Calculated properties

Crystal & Case & Method & Remark & Bader charge of Zn (ground state) [e] & Bader charge of Zn (with the core hole, counting its charge) [e] \\
\hline
bare wurtzite ZnO(10-10) surface & surface Zn atom (bonded to H and 2 O; 0.3 Å above the adsorbate-free surface's top heavy atom) beside reacted SiH4 (split into SiH3 (on O) and H (on Zn)), coverage 0.75 × 10¹⁴ cm⁻² & r2SCAN on r2SCAN+rVV10 geometries & other products may be lower & 1.03 & 1.63 \\